First-principles data

Within PBEsol, Ti3Al5 [Pmmm] is found to have a DOS within ~0.2 eV of EF of 0.592 states/eV per atom.